According to PBE, cubic Tl2TeBr6 (No. 225) has a ρ of 5.23 g cm⁻³, an energy relative to the most stable decomposition products of 26 meV atom⁻¹ and an energy of cohesion of 2.25 eV atom⁻¹.
According to PBE, Sr2CoSbO6 (P-1) has a maximum local magnetic moment of 2.67 μ_B, a μ_0M_s of 0.00 T and an energy of the lowest non-ferromagnetic order relative to the ferromagnetic state of -76 meV per magnetic atom.